Crystal, Symmetry, Case, Method, Remark, Result
tantala, "Pmmn, #59", (010) in-plane biaxial strain of -1%, MACE-MPA-0+D3(BJ) (machine-learned potential), doubtful, "strain-induced change in total energy 4.160 meV/atom; average in-plane normal stress (+ tensile, − compressive) -4.842 GPa"
YLuSe2F2, R-3m, +0.8% biaxial strain in the (0001) plane, MACE-MPA-0 (machine-learned potential), -, "strain-induced change in total energy 1.330 meV/atom; average in-plane normal stress (+ tensile, − compressive) 1.236 GPa"
ordered Mg0.5Zn0.5O, "Pmn21, #31", uniaxial strain ε = +1.5% along [001], MACE-MPA-0 (machine-learned potential), -, strain-induced change in total energy 1.124 meV/atom; uniaxial stress (tension positive) 2.008 GPa
tetradymite-type Sb2SeTe2, -, (0001) in-plane biaxial strain of +1%, SevenNet-l3i5+D3(BJ) (machine-learned potential), -, "strain-induced change in total energy 0.970 meV/atom; average in-plane normal stress (+ tensile, − compressive) 0.519 GPa"
Cu3TaSe2S2, "Cmm2, #35", (001) in-plane biaxial strain of +1%, PET-MAD-S 1.6 (machine-learned potential), -, "strain-induced change in total energy 1.237 meV/atom; average in-plane normal stress (+ tensile, − compressive) 0.895 GPa"
ordered Hf0.75Zr0.25O2, "P1, #1", sheared by +2.25% between the [010] and [001] axes, PBEsol, -, strain-induced change in total energy 1.810 meV/atom; shearing stress (τ) 2.257 GPa
hafnium tetrachloride, "P2/c, #13", (001) in-plane biaxial strain of +1.5%, PET-OMat-S+D3(BJ) (machine-learned potential), -, "strain-induced change in total energy 0.710 meV/atom; average in-plane normal stress (+ tensile, − compressive) 0.255 GPa"
ordered In0.75Al0.25As, "Cm, #8", (001) in-plane biaxial strain of -1%, PBEsol, -, "strain-induced change in total energy 1.865 meV/atom; average in-plane normal stress (+ tensile, − compressive) -1.012 GPa"
Zn2SSe, P-4m2, "+2.4% biaxial strain in the (110) plane, other dimensions held", Stillinger-Weber (force field), -, "strain-induced change in total energy 14.21 meV/atom; average in-plane normal stress (+ tensile, − compressive) 4.223 GPa"
In2GaAs3, "P3m1, #156", (0001) in-plane biaxial strain of +1.5%, PET-OMat-S+D3(BJ) (machine-learned potential), -, "strain-induced change in total energy 4.269 meV/atom; average in-plane normal stress (+ tensile, − compressive) 1.664 GPa"
A15 V3Sn, -, (001) in-plane biaxial strain of +1.5%, PET-OMat-S (machine-learned potential), -, "strain-induced change in total energy 2.729 meV/atom; average in-plane normal stress (+ tensile, − compressive) 2.005 GPa"
ZrPt3Si4, "Pm, #6", "under biaxial strain of +3% in the (001) plane, other dimensions fixed", SevenNet-l3i5 (machine-learned potential), -, "strain-induced change in total energy 24.12 meV/atom; average in-plane normal stress (+ tensile, − compressive) 7.309 GPa"
AlIn5As6, Cm, -1% uniaxial strain along [010], MACE-MPA-0 (machine-learned potential), -, strain-induced change in total energy 0.566 meV/atom; uniaxial stress (tension positive) -0.638 GPa
21R-silicon carbide, "R3m, #160", sheared by +4.5% between the [11-20] and [1-100] axes, Tersoff (force field), -, strain-induced change in total energy 11.81 meV/atom; shearing stress (τ) 8.093 GPa
ordered In0.75Ga0.25N, "P-43m, #215", "under biaxial strain of +3.6% in the (110) plane, other dimensions fixed", PBEsol, -, "strain-induced change in total energy 36.12 meV/atom; average in-plane normal stress (+ tensile, − compressive) 10.56 GPa"
Mn2PAs, Pmn21, "+3% biaxial strain in the (001) plane, other dimensions held", MACE-MPA-0 (machine-learned potential), -, "strain-induced change in total energy 15.88 meV/atom; average in-plane normal stress (+ tensile, − compressive) 5.897 GPa"
altaite (lead(II) telluride), -, (110) in-plane biaxial strain of -1.5%, PBE, -, "strain-induced change in total energy 4.020 meV/atom; average in-plane normal stress (+ tensile, − compressive) -1.234 GPa"
ordered Sn0.25Ge0.75O2, "Immm, #71", uniaxial strain ε = +1.2% along [010], PET-OMAD-S (machine-learned potential), -, strain-induced change in total energy 1.579 meV/atom; uniaxial stress (tension positive) 4.096 GPa
ordered In0.75Al0.25N, "C2/m, #12", uniaxial strain ε = +1% along [010], GFN1-xTB (tight binding), -, strain-induced change in total energy 0.667 meV/atom; uniaxial stress (tension positive) 1.591 GPa
Ga5AlN4P2, "P3m1, #156", (0001) in-plane biaxial strain of -4.5%, PET-MAD-S 1.6 (machine-learned potential), -, "strain-induced change in total energy 48.02 meV/atom; average in-plane normal stress (+ tensile, − compressive) -13.19 GPa"
c-boron phosphide, -, (111) in-plane biaxial strain of -1.5%, PET-OMAD-S (machine-learned potential), -, "strain-induced change in total energy 6.789 meV/atom; average in-plane normal stress (+ tensile, − compressive) -6.429 GPa"
monoclinic LaTaO4, P21/c, +1.5% uniaxial strain along [100], PBEsol, -, strain-induced change in total energy 1.205 meV/atom; uniaxial stress (tension positive) 2.150 GPa
ordered ZnS0.6Se0.4, "R3m, #160", sheared by +3% between the [0001] and [1-100] axes, Stillinger-Weber (force field), -, strain-induced change in total energy 1.913 meV/atom; shearing stress (τ) 0.982 GPa
W2MoO9, "Cmmm, #65", uniaxial strain ε = +1.5% along [010], PET-OMat-S (machine-learned potential), -, strain-induced change in total energy 3.440 meV/atom; uniaxial stress (tension positive) 4.771 GPa
TaNbCN, "P3m1, #156", "under biaxial strain of +2.4% in the (0001) plane, other dimensions fixed", PET-OMAD-S (machine-learned potential), -, "strain-induced change in total energy 23.23 meV/atom; average in-plane normal stress (+ tensile, − compressive) 10.76 GPa"
tiemannite (mercuric selenide), -, (111) in-plane biaxial strain of +1.2%, Stillinger-Weber (force field), -, "strain-induced change in total energy 2.140 meV/atom; average in-plane normal stress (+ tensile, − compressive) 1.005 GPa"
CaMgFeH6, "F-43m, #216", (110) in-plane biaxial strain of +0.75%, LDA, -, "strain-induced change in total energy 0.372 meV/atom; average in-plane normal stress (+ tensile, − compressive) 1.209 GPa"
In2Ga3N2As3, "Imm2, #44", uniaxial strain ε = +1% along [100], r2SCAN+D3(BJ), -, strain-induced change in total energy 0.715 meV/atom; uniaxial stress (tension positive) 1.192 GPa
TaIrAl2, I-4m2, +2.4% uniaxial strain along [110], revTPSS, doubtful: it includes the strain energy of another functional's geometry, strain-induced change in total energy 6.592 meV/atom
NaCl-type calcium selenide, -, uniaxial strain ε = -0.75% along [110], PET-OMat-S+D3(BJ) (machine-learned potential), -, strain-induced change in total energy 0.361 meV/atom; uniaxial stress (tension positive) -0.608 GPa
Ti2TaNb3N6, "Cm, #8", "under biaxial strain of +2.4% in the (100) plane, other dimensions fixed", PET-OMat-S (machine-learned potential), -, "strain-induced change in total energy 23.14 meV/atom; average in-plane normal stress (+ tensile, − compressive) 13.23 GPa"
PtCrO2, C2/m, +1.2% uniaxial strain along [001], MACE-MPA-0 (machine-learned potential), doubtful, strain-induced change in total energy 1.576 meV/atom; uniaxial stress (tension positive) 3.798 GPa